DFT results

Within RPBE on r2SCAN geometries, interstitial Na in V2AlC (space group P63/mmc) (remark: not checked against measurements) is found to have a solution energy of Na relative to bulk Na of 6.11 eV.
an extra Mo atom in amorphous TeO2 (charge +2, Fermi level at mid-gap, mean over cells' lowest sites) was studied in r2SCAN+rVV10 on r2SCAN geometries (remark: not checked against measurements; a learned potential made the glass), where its solution energy referenced to bulk Mo equals -1.42 eV and its solution energy with a gas-phase Mo atom as reference equals -7.41 eV.
Within r2SCAN+rVV10 on r2SCAN geometries, amorphous Ta2O5 with one added Ni atom (total charge +2, E_F halfway between the band edges, sample mean over cells with the metal at each cell's lowest-energy site) (remark: not checked against measurements; a learned potential made the glass) is found to have a solution energy referenced to bulk Ni of -0.72 eV and a solution energy with a gas-phase Ni atom as reference of -5.57 eV.
Within RPBE on r2SCAN geometries, substitutional Ge on the C site in hexagonal CMo (space group P-6m2) (remark: not checked against measurements) is found to have a Ge impurity formation energy, referenced to bulk Ge and diamond of 3.85 eV.
amorphous La2O3 with one added Ni atom (total charge +1, E_F halfway between the band edges, sample mean over cells with the metal at each cell's lowest-energy site) was studied in r2SCAN+rVV10 on r2SCAN geometries (remark: not checked against measurements; a learned potential made the glass; the glass settled further in some cells), where its solution energy referenced to bulk Ni equals 0.35 eV and its solution energy with a gas-phase Ni atom as reference equals -4.50 eV.
Within RPBE on r2SCAN geometries, substitutional Fe on the Al site in hexagonal AlCTi2 (space group P6_3/mmc) (remark: not checked against measurements) is found to have a solution energy of Fe relative to bulk Fe and bulk Al of 1.87 eV.
Within PBEsol on rescaled r2SCAN geometries, the N interstitial in hexagonal Si2Ta (space group P6_222) (ground-state configuration, N adjacent to 2 Si and 1 Ta, N2 gas as the N reservoir) (remark: not checked against measurements) is found to have a dissolution energy neglecting zero-point vibrations of 1.64 eV and an energy of solution corrected for zero-point vibrations using r2SCAN frequencies of 1.68 eV.
Within optB86b-vdW on r2SCAN geometries, substitutional Ag on the Si site in hexagonal Pd2Si (space group P-62m) (most stable of the symmetry-inequivalent sites, chemical-potential limits from the pure elements or the onset of spontaneous vacancies, other compounds neglected) (remark: not checked against measurements) is found to have a defect formation energy of dissolved Ag, Pd-rich chemical potentials, bulk Ag reference of -0.06 eV and a defect formation energy of dissolved Ag, Si-rich chemical potentials, bulk Ag reference of 1.96 eV.
Substitutional Os on the Si site in tetragonal Si2W (space group I4/mmm) (chemical-potential range limited by precipitation of the pure elements or by vacancies forming spontaneously, without other compounds as competing phases) was studied in r2SCAN meta-GGA (remark: not checked against measurements; may not be converged with the cell's size), where its defect formation energy of dissolved Os, W-rich chemical potentials, bulk Os reference equals 3.35 eV and its defect formation energy of dissolved Os, Si-rich chemical potentials, bulk Os reference equals 3.82 eV.
Within RPBE on rescaled r2SCAN geometries, O bound to the Ti vacancy in tetragonal CNTi2 (space group I4_1/amd) (O-Ti coordination number 5, off-lattice host C, incl. vacancy formation, μ_O from H2O with H2 as product, μ_Ti from the pure element) (remark: not checked against measurements) is found to have a dissolution energy neglecting zero-point vibrations of 4.46 eV and an energy of solution corrected for zero-point vibrations using r2SCAN frequencies of 4.24 eV.
Within r2SCAN on r2SCAN+rVV10 geometries, one Xe atom in amorphous SiBCN (hydrogen content 8 at.%, cell composition Si28B24N54C8H10) (min.-energy site, 1 cell, d(center–nearest atom) = 3.05 Å in pristine glass, min. contact d(Xe···N) = 3.22 Å) (remark: not checked against measurements; the glass is a bond-switching model; bonds of the glass change; counted from a lower form of the glass) is found to have an incorporation energy E_inc (free-gas reference, negative means bound) of 0.29 eV.
Within PBEsol on r2SCAN geometries, the vanadium interstitial in cubic NiSi2 (space group Fm-3m) (remark: not checked against measurements) is found to have a solution energy of V relative to bulk V of -0.69 eV.
Within PBEsol on r2SCAN geometries, substitutional Nb on the W site in trigonal CW2 (space group P-31m) (chemical-potential range limited by precipitation of the pure elements or by vacancies forming spontaneously, without other compounds as competing phases) (remark: not checked against measurements) is found to have a defect formation energy of dissolved Nb, W-rich chemical potentials, bulk Nb reference of -1.01 eV and a defect formation energy of dissolved Nb, C-rich chemical potentials, bulk Nb reference of -1.12 eV.
The W interstitial in tetragonal N3Ta4 (space group I4/mmm) (ordered-vacancy NaCl-type structure) was studied in PBEsol on r2SCAN geometries (remark: not checked against measurements), where its solution energy of W relative to bulk W equals 8.99 eV.
Ir on Si's site in Ni3Si (space group Pm-3m) (rich limits set by the pure elements or spontaneous vacancies, ignoring other compounds) was studied in r2SCAN meta-GGA (remark: not checked against measurements), where its defect formation energy of dissolved Ir, Ni-rich chemical potentials, bulk Ir reference equals 1.26 eV and its defect formation energy of dissolved Ir, Si-rich chemical potentials, bulk Ir reference equals 3.00 eV.
Within PBE0-D3(BJ) on r2SCAN+rVV10 geometries, one Ar atom in amorphous Hf2Si2O5N2 network (min.-energy site, 1 cell, d(center–nearest atom) = 2.4 Å in pristine glass, min. contact d(Ar···O) = 2.75 Å) (remark: not checked against measurements; a learned potential made the glass; the energy may include a settling of the glass) is found to have an incorporation energy E_inc (free-gas reference, negative means bound) of 0.39 eV.